r²SCAN run on Rh₂AuIn in P4/mmm, No. 123 finished: N(EF) = 0.66 per eV per atom
r²SCAN run on Mg₂Rh₃Ge in Cmmm, No. 65 finished: N(EF) = 0.22 per eV per atom
r²SCAN run on Mn₄FeGa in C2/m, No. 12 finished: N(EF) = 0.40 per eV per atom
r2SCAN+U run on BiMgNi₂O₆ in R3, No. 146 finished: N(EF) = 0.20 per eV per atom